DFT results

tetragonal zirconium palladium arsenide ZrPdAs2 in No. 129 by HSE06 hybrid DFT => computed energy gap 0.00 eV